First-principles data

DFT-r2SCAN predicts that Sr2LaZn6 (P6/mmm) has an elastic stiffness constant C$_{11}$ of 78.3 GPa, an elastic stiffness constant C$_{12}$ of 42.6 GPa, an elastic stiffness constant C$_{13}$ of 32.8 GPa, an elastic stiffness constant C$_{33}$ of 51.0 GPa and an elastic stiffness constant C$_{44}$ of 16.6 GPa.
DFT-r2SCAN predicts that orthorhombic Ag$_{2}$AuSbS$_{4}$ (Pmn2$_{1}$) has an elastic stiffness constant C$_{44}$ of 10.7 GPa, an elastic stiffness constant C$_{55}$ of 2.8 GPa and an elastic stiffness constant C$_{66}$ of 6.2 GPa.
DFT-r2SCAN gives CaYIr (C2/m) an elastic stiffness constant C$_{46}$ of -2.0 GPa.
DFT-r2SCAN gives trigonal LaScZn$_{2}$Al$_{2}$ (P-3m1) an elastic stiffness constant C$_{11}$ of 164 GPa, an elastic stiffness constant C$_{12}$ of 35.9 GPa, an elastic stiffness constant C$_{13}$ of 40.8 GPa, an elastic stiffness constant C$_{33}$ of 115 GPa, an elastic stiffness constant C$_{44}$ of 57.3 GPa and an elastic stiffness constant C$_{14}$ of 3.5 GPa.
r²SCAN+rVV10 gives triclinic C$_{10}$H$_{18}$N$_{2}$O$_{2}$ (P-1) an elastic stiffness constant C$_{44}$ of 7.4 GPa, an elastic stiffness constant C$_{55}$ of 5.2 GPa, an elastic stiffness constant C$_{66}$ of 5.7 GPa, an elastic stiffness constant C$_{14}$ of 0.6 GPa, an elastic stiffness constant C$_{15}$ of -4.2 GPa and an elastic stiffness constant C$_{16}$ of -1.8 GPa.
DFT-r2SCAN gives TaNb2C3 (C2/m) an elastic stiffness constant C$_{11}$ of 600 GPa, an elastic stiffness constant C$_{12}$ of 165 GPa, an elastic stiffness constant C$_{13}$ of 198 GPa, an elastic stiffness constant C$_{22}$ of 604 GPa, an elastic stiffness constant C$_{23}$ of 195 GPa and an elastic stiffness constant C$_{33}$ of 568 GPa.
DFT-r2SCAN predicts that orthorhombic Sc$_{3}$Mn$_{2}$RhSi$_{3}$ (Amm2) has an elastic stiffness constant C$_{44}$ of 79.7 GPa, an elastic stiffness constant C$_{55}$ of 96.8 GPa and an elastic stiffness constant C$_{66}$ of 93.1 GPa.
DFT-r2SCAN predicts that rhombohedral V$_{2}$WRu$_{9}$ (R3m) has an elastic stiffness constant C$_{11}$ of 501 GPa, an elastic stiffness constant C$_{12}$ of 226 GPa, an elastic stiffness constant C$_{13}$ of 184 GPa, an elastic stiffness constant C$_{33}$ of 525 GPa, an elastic stiffness constant C$_{44}$ of 127 GPa and an elastic stiffness constant C$_{14}$ of -16.2 GPa.
DFT-r2SCAN gives monoclinic Cu$_{2}$PdF$_{6}$ (C2/c) an elastic stiffness constant C$_{44}$ of 9.3 GPa, an elastic stiffness constant C$_{55}$ of 13.0 GPa, an elastic stiffness constant C$_{66}$ of 34.0 GPa, an elastic stiffness constant C$_{15}$ of 20.6 GPa, an elastic stiffness constant C$_{25}$ of 10.6 GPa and an elastic stiffness constant C$_{35}$ of 11.7 GPa.
DFT-r2SCAN predicts that monoclinic Ba$_{2}$GaAl$_{2}$ (C2/m) has an elastic stiffness constant C$_{44}$ of 27.8 GPa, an elastic stiffness constant C$_{55}$ of 23.3 GPa, an elastic stiffness constant C$_{66}$ of 15.1 GPa, an elastic stiffness constant C$_{15}$ of -1.5 GPa, an elastic stiffness constant C$_{25}$ of -0.9 GPa and an elastic stiffness constant C$_{35}$ of -7.3 GPa.
DFT-r2SCAN predicts that orthorhombic TiPSe (Immm) has an elastic stiffness constant C$_{11}$ of 197 GPa, an elastic stiffness constant C$_{12}$ of 39.2 GPa, an elastic stiffness constant C$_{13}$ of 76.8 GPa, an elastic stiffness constant C$_{22}$ of 321 GPa, an elastic stiffness constant C$_{23}$ of 58.6 GPa and an elastic stiffness constant C$_{33}$ of 209 GPa.
r²SCAN+rVV10 gives triclinic BaAg$_{2}$GeTeS$_{3}$ (P1) an elastic stiffness constant C$_{44}$ of 18.9 GPa, an elastic stiffness constant C$_{55}$ of 16.3 GPa, an elastic stiffness constant C$_{66}$ of 16.6 GPa, an elastic stiffness constant C$_{14}$ of -3.8 GPa, an elastic stiffness constant C$_{15}$ of 6.4 GPa and an elastic stiffness constant C$_{16}$ of -6.1 GPa.
DFT-r2SCAN gives monoclinic TcO$_{2}$ (technetium(IV) oxide) (P2$_{1}$/c) an elastic stiffness constant C$_{11}$ of 293 GPa, an elastic stiffness constant C$_{12}$ of 216 GPa, an elastic stiffness constant C$_{13}$ of 94.3 GPa, an elastic stiffness constant C$_{22}$ of 361 GPa, an elastic stiffness constant C$_{23}$ of 183 GPa and an elastic stiffness constant C$_{33}$ of 312 GPa.
r²SCAN+rVV10 gives triclinic C$_{16}$H$_{18}$Cs$_{2}$N$_{4}$O$_{12}$V$_{2}$ (P-1) an elastic stiffness constant C$_{11}$ of 50.9 GPa, an elastic stiffness constant C$_{12}$ of 17.5 GPa, an elastic stiffness constant C$_{13}$ of 15.8 GPa, an elastic stiffness constant C$_{22}$ of 23.0 GPa, an elastic stiffness constant C$_{23}$ of 12.9 GPa and an elastic stiffness constant C$_{33}$ of 32.7 GPa.
DFT-r2SCAN gives orthorhombic BaAg$_{2}$SiS$_{4}$ (I222) an elastic stiffness constant C$_{44}$ of 19.2 GPa, an elastic stiffness constant C$_{55}$ of 19.8 GPa and an elastic stiffness constant C$_{66}$ of 26.7 GPa.
r²SCAN+U gives LiFe(AsO4)(OH) (P-1) an elastic stiffness constant C$_{45}$ of 2.5 GPa, an elastic stiffness constant C$_{46}$ of -6.1 GPa and an elastic stiffness constant C$_{56}$ of -1.5 GPa.
r²SCAN+U gives monoclinic SrMo$_{3}$O$_{6}$(PO$_{4}$)$_{2}$ (P2$_{1}$/m) an elastic stiffness constant C$_{11}$ of 94.8 GPa, an elastic stiffness constant C$_{12}$ of 25.2 GPa, an elastic stiffness constant C$_{13}$ of 53.7 GPa, an elastic stiffness constant C$_{22}$ of 211 GPa, an elastic stiffness constant C$_{23}$ of 25.7 GPa and an elastic stiffness constant C$_{33}$ of 191 GPa.
r²SCAN+rVV10 predicts that monoclinic Sr$_{3}$ScBi$_{3}$ (C2/m) has an elastic stiffness constant C$_{46}$ of 3.7 GPa.
DFT-r2SCAN predicts that orthorhombic SrPdAu (Imma) has an elastic stiffness constant C$_{44}$ of 42.0 GPa, an elastic stiffness constant C$_{55}$ of 40.6 GPa and an elastic stiffness constant C$_{66}$ of 25.0 GPa.
r²SCAN+rVV10 predicts that triclinic C$_{9}$H$_{10}$O$_{4}$ (P1) has an elastic stiffness constant C$_{11}$ of 22.9 GPa, an elastic stiffness constant C$_{12}$ of 12.3 GPa, an elastic stiffness constant C$_{13}$ of 27.3 GPa, an elastic stiffness constant C$_{22}$ of 25.8 GPa, an elastic stiffness constant C$_{23}$ of 11.9 GPa and an elastic stiffness constant C$_{33}$ of 50.6 GPa.
DFT-r2SCAN predicts that orthorhombic La$_{4}$RuSn$_{3}$ (Pmm2) has an elastic stiffness constant C$_{11}$ of 84.0 GPa, an elastic stiffness constant C$_{12}$ of 43.8 GPa, an elastic stiffness constant C$_{13}$ of 38.0 GPa, an elastic stiffness constant C$_{22}$ of 82.2 GPa, an elastic stiffness constant C$_{23}$ of 35.9 GPa and an elastic stiffness constant C$_{33}$ of 109 GPa.
DFT-r2SCAN gives orthorhombic Zr$_{2}$TiIn$_{3}$ (Cmmm) an elastic stiffness constant C$_{44}$ of 82.0 GPa, an elastic stiffness constant C$_{55}$ of 82.2 GPa and an elastic stiffness constant C$_{66}$ of 60.5 GPa.
DFT-r2SCAN predicts that cubic Li$_{4}$Be$_{3}$(PO$_{4}$)$_{3}$I (P-43n) has an elastic stiffness constant C$_{11}$ of 124 GPa, an elastic stiffness constant C$_{12}$ of 49.5 GPa and an elastic stiffness constant C$_{44}$ of 53.8 GPa.
DFT-r2SCAN predicts that monoclinic LaMg$_{3}$Rh (P2$_{1}$/m) has an elastic stiffness constant C$_{46}$ of 7.6 GPa.